BSE on r2SCAN predicts that monoclinic CuBSeS (Cc) has a linear dichroism in S K-edge XAS of 0.28 Mb and a BSE core-exciton binding energy of the first S K-edge peak of 0.1 eV.
r2SCAN+rVV10 predicts that NaBiTe2 (R-3m) (remark: without LO-TO splitting) has a highest phonon wavenumber at q = 0 (without LO–TO splitting) of 148 1/cm.
Boltzmann equation in r2SCAN+U predicts that monoclinic Bi₃FeO₇ (P2₁) (remark: without scattering by spins) has a κL,max/κL,min (r2SCAN+U, 300 K) of 1.37, a lowest directional κL at 300 K (r²SCAN+U) of 1.58 W/(m·K) and a Tr(κph)/3 at 300 K from the phonon Boltzmann equation at the r2SCAN+U level of 1.90 W/(m·K).
HSE06 predicts that rhombohedral As₂Te₂Se (R3̄m) has a calculated min. direct gap of 0.75 eV.
HSE06 predicts that Si7C (P-43m) (remark: without LO-TO splitting) has a highest phonon wavenumber at q = 0 (without LO–TO splitting) of 622 1/cm.
r2SCAN+rVV10 gives the trigonal ordered MoTe₀.₅Se₁.₅ (0001) surface (P3m1) a γ_surf of 0.2 J m-2.
r2SCAN gives monoclinic Ba₃TiNb₄O₁₅ (Pc) a shear modulus μ of 62 GPa and a Young's modulus of 161 GPa.
Boltzmann equation in r2SCAN predicts that tetragonal Hf₂TiO₆ (P4₂/mnm) has a relative coherence contribution to the lattice thermal conductivity at 300 K (BTE, r2SCAN) of 8.00 %, an anisotropy factor κ_lat(max)/κ_lat(min) at T = 300 K from the BTE with the r2SCAN meta-GGA of 1.16, a r2SCAN BTE phonon thermal conductivity κph in the direction of poorest heat conduction at 300 K of 7.11 W/(m·K), a mean ratio of phonon line width to phonon frequency at 300 K (DFT-BTE, r2SCAN) of 3.20 % and a r2SCAN direction-averaged lattice thermal conductivity κL at 300 K of 7.5 W/(m·K).
BSE on r2SCAN predicts that tetragonal ordered Ba₀.₅Ca₀.₅TiO₃ (I4mm) has a linear dichroism in O K-edge XAS of 0.95 Mb and a BSE core-exciton binding energy of the first O K-edge peak of 0.3 eV.
r2SCAN gives hexagonal Ti₂PdC (P6₃/mmc) a r2SCAN electron-phonon resistivity at 300 K in the lowest-resistivity direction, including any SOC correction of 39.11 μΩ-cm.
r2SCAN+U gives orthorhombic CuCdVO₄ (Cmcm) (remark: with a line 99% as strong at 714 cm⁻¹) a wavenumber of the strongest IR band of 801 1/cm.
r2SCAN gives Ba2TeCl2 (P-3m1) a net magnetization of 0.0 μ_B/atom.
r2SCAN predicts that the orthorhombic Pt₂Ge₃ (301) surface (Pnma) has a WF of 4.7 eV.
r2SCAN gives the tetragonal Sr₂MnRuO₆ (211) surface (I4/m) a γ_surf of 1.3 J m-2.
r2SCAN+rVV10 predicts that tetragonal AgHg₂GaTe₄ (I4̄2m) has a calculated energy gap of 0.2 eV.
r2SCAN predicts that orthorhombic Li₂Ti₃O₆ (Fddd) has a calculated energy gap of 0.0 eV.
r2SCAN gives the cubic Tm₃PbC (210) surface (Pm3̄m) a γ_surf of 1.4 J m-2.
G0W0 from r2SCAN predicts that hexagonal YHf₃N₄ (P6₃/mmc) has a hot-electron lifetime at 2 eV (G0W0) of 6.5 fs, an electron λ_inel (2 eV, G₀W₀) of 4.1 nm, an electron λ_inel (5 eV, G₀W₀) of 0.8 nm, a G0W0 quasiparticle lifetime of holes 2 eV below the Fermi level of 4.6 fs and a hole λ_inel (2 eV, G₀W₀) of 3.27 nm.
r2SCAN predicts that orthorhombic SrMgAl (Imma) has a net magnetization of 0.0 μ_B/atom.
r2SCAN predicts that Nb2InB (P63/mmc) (wavelength: 633, thickness: 10) has a lowest plasma energy ħω_p over all polarisations of 2.97 eV, a principal plasma energy ratio ħω_p,mid/ħω_p,max of 1, a reflectivity at 633 nm of 46 %, a plasmonic quality factor −ε1/ε2 at 633 nm of 0.00, a perceptual lightness L* of 73 and a color coordinate a* of 2.
HSE06 gives rhombohedral WTe₃O₁₂ (R3̄) a calculated energy gap of 3.5 eV.
PBEsol, with HSE06's band energies predicts that α-Li₃Sb (carriers: electrons) has an electron mobility along the highest-mobility axis (full matrix elements) of 230 cm²/Vs, an electron mobility perpendicular to the c axis in a tetragonal, trigonal or hexagonal crystal of 220 cm²/Vs, a μe ∥ c in a uniaxial crystal of 230 cm²/Vs, a weighted electron mobility μ(m*_DOS/me)^(3/2) of 68 cm²/Vs, an electron momentum relaxation time of 37 fs and an absolute value of the Seebeck coefficient S at n = 10¹⁸ cm⁻³ (n-type, same model) of 350 uV/K.
LDA predicts that V2Co3Ga3 (Immm) (remark: the magnetic order is undecided) has a maximum magnetic moment on an individual atom of 0.07 Bohr magnetons, a magnetisation μ0M of 0.01 T, a magnitude of the spin polarisation P at the Fermi energy of 1 % and an energetic preference for ferromagnetism over the lowest-lying alternative ordering of 0.0 meV per magnetic atom.
isotropic Eliashberg theory in r2SCAN gives AlB2-type YB₂ a superconducting transition temperature from isotropic Eliashberg theory of 0.9 K.